{"formula": "clean (10-10) surface of wurtzite ZnO", "case": "surface Zn atom (bonded to 3 O, and to N of the adsorbate; 0.3 Å above the adsorbate-free surface's top heavy atom) beside the adsorbed product of the step SiH2(NEt2)2 → SiH2(NEt2)* + NEt2*, 0.75 nm⁻² coverage", "xc": "PBEsol ΔSCF on r2SCAN+rVV10 geometries", "remark": "its lab check passed, but had no case like this; the product may have lower forms", "core-level Zn 2p3/2 binding-energy shift (relative to the substrate's own line) [eV]": 0.85}
{"formula": "cubic TaC", "sg": "Fm-3m", "case": "free-standing 1.93 nm thick (111) film, 15-atomic-layer slab with two Ta-terminated surfaces", "xc": "PBEsol + non-self-consistent spin-orbit coupling on rescaled r2SCAN geometries", "density of states at the Fermi level [states/(eV atom)]": 0.376}
{"formula": "O-covered ZrN(100) at a coverage of 9.5 O atoms/nm², starting from the clean surface", "case": "removal of one surface atom as NO(g), surface unit cell of 0.84 nm²", "xc": "rev-vdW-DF2//r2SCAN+rVV10", "remark": "not checked against measurements; a rebuilt layer, which a real surface needn't reach; an upper bound; the slab may be too thin", "removal energy (at the easiest site found, with any ligands taken from the surface) [eV]": 8.11}
{"formula": "polar orthorhombic (Pca21) ZrO2", "case": "(101)-oriented layer strained biaxially by -3%, whole-crystal polarization flip in which oxygen goes through the planes of metal atoms, by way of Pbcm", "xc": "r2SCAN+rVV10", "remark": "this method missed its lab check; real films switch at far lower fields", "intrinsic coercive field from the path's steepest slope (forward) [MV/cm]": 10.7, "intrinsic coercive field from the path's steepest slope (backward) [MV/cm]": 10.7}
{"formula": "(001)Si/Si3N4 structure", "case": "Si atom (bonded to 4 Si at 2.36 to 2.60 Å; 2.2 Å from the defect's centre; 7.9 Å into the Si from the other interface) at a Si vacancy (charge -2; 9.3 Å into the Si from the interface) in a stack", "xc": "PBEsol ΔSCF on HSE06 geometries", "remark": "atoms' shifts narrowly missed their lab check; one small model of the interface; the frozen core made Si's shifts 12% too large in test molecules", "core-level Si 2p binding-energy shift (relative to the same atom without the defect) [eV]": -0.82, "initial-state part of the Si 2p shift (relative to the same atom without the defect) [eV]": -0.66, "final-state (screening) part of the Si 2p shift (relative to the same atom without the defect) [eV]": -0.16}
{"formula": "hydroxylated hexagonal La2O3(0001), with 10.0 OH per nm²", "case": "surface O atom (bonded to O and 3 La; 2.7 Å below the adsorbate-free surface's top heavy atom) beside reacted ClF3 (split into ClF2 (on La) and F (on La)), coverage 0.83 per nm²", "xc": "r2SCAN on r2SCAN+rVV10 geometries", "remark": "one of several forms of this termination; the surface is metastable, as it has a lower form; other products may be lower", "Bader charge of O (ground state) [e]": -0.72}
{"formula": "bixbyite Y2O3", "case": "substitutional iron impurity at the yttrium site, ground-state structure at each charge state q", "xc": "DD-r2SCAN", "remark": "not checked against measurements", "transition level above valence band (+1/0) [eV]": 1.25, "pressure coefficient of the transition level's height above the valence band (+1/0) [meV/GPa]": 16, "pressure coefficient of the transition level's depth below the conduction band (+1/0) [meV/GPa]": 13}
{"formula": "amorphous In-Ga oxide (In:Ga = 2:1)", "case": "O atom (bonded to 1 In and 2 Ga at 1.84 to 2.17 Å), defect-free, quenched sample 7", "xc": "LAK on r2SCAN geometries", "remark": "such values missed their lab check; a learned potential made the glass", "quadrupole coupling C_Q of ¹⁷O [MHz]": 4.26}
{"formula": "H-covered AlN(000-1)", "case": "reaction SiH2Cl2(g) + H* → SiH2Cl* + HCl(g) (exchange with a surface group; the molecule's Cl atom bonds to the surface group's H atom, and the rest of the molecule stays on the surface) at a surface N atom, H on three top atoms in four, 1.00 nm² cell", "xc": "r2SCAN+rVV10", "remark": "charges from the smooth valence density", "Bader charge of the reacting N atom at the transition state [e]": -2.23, "Bader charge of the reacting H atom at the transition state [e]": 0.41, "Bader charge of the reacting Si atom at the transition state [e]": 2.78, "Bader charge of the reacting Cl atom at the transition state [e]": -0.61}
{"formula": "In-Ga-Zn oxide (amorphous, 5:1:3 metal atomic ratio)", "case": "Zn atom (bonded to 5 O; to 4 O without the defect; 3.78 Å from the defect) at an O vacancy holding two H (charge 0; as two H on metals; the missing O was bonded to 2 In and 2 Zn; nearest metals In at 2.1 Å, Zn at 2.3 Å, In at 2.4 Å, Zn at 2.6 Å and Zn at 3.7 Å)", "xc": "LAK on r2SCAN geometries", "remark": "such values missed their lab check; a learned potential made the glass", "quadrupole coupling C_Q of ⁶⁷Zn [MHz]": -17.2}
{"formula": "F/a-SiO2 at 4.1 F atoms nm⁻²", "case": "C atom (bonded to N and 3 C; one of 2 alike) of intact adsorbed Mo(NtBu)2(NMe2)2, 0.69 nm⁻² coverage", "xc": "r2SCAN on r2SCAN+rVV10 geometries", "remark": "one small patch, and a learned potential made the glass; the surface is metastable, as it has a lower form", "Bader charge of C (ground state) [e]": 0.45, "Bader charge of C (with the core hole, counting its charge) [e]": -0.67, "adsorbate's gain of Bader electrons with the core hole (which overstates the charge transfer)": 0.05, "range of the initial-state C 1s shifts over the like atoms (highest less lowest) [eV]": 0.13}
{"formula": "trigonal W2C", "sg": "P-31m", "case": "vacancy-mediated indium diffusion, replacing tungsten, with a tungsten-site vacancy as its partner", "xc": "PBEsol on r2SCAN geometries", "remark": "not checked against measurements; activation energies built on it missed their lab check", "migration barrier (within the (001) plane) [eV]": 3.74, "upper bound on the migration barrier (in all three dimensions) [eV]": 3.92, "top of the highest hop in which the guest moves (above the lowest guest-vacancy pair) [eV]": 3.74}